DFT results

HfN2W (P-6m2, #187) by DFT-LDA -> elastic-constant Debye temperature T_D 570.8 K
L12 MnZn3 (Pm-3m) by GGA-PBE (remark: not the ground state) -> elastic-constant Debye temperature T_D 346.8 K
Ag3In (P-6m2, #187) by r2SCAN meta-GGA -> elastic-constant Debye temperature T_D 193.2 K
face-centered cubic Ni by PW91 -> elastic-constant Debye temperature T_D 478.0 K; vs observed: Debye temperature 390 K (bulk value)